compound; case; theory; remark; distance from F to C (the nearest C) [Å]; stretching force constant between F and C (the nearest C) [eV/Å²]; distance from F to C (the 2nd to 4th nearest C) [Å]; stretching force constant between F and C (the 2nd to 4th nearest C) [eV/Å²]
diamond (C); point defect F_C, charge +1; HSE06; from a small supercell, whose images affect the defect strongly; 1.43; 7.1; 1.93; 2.0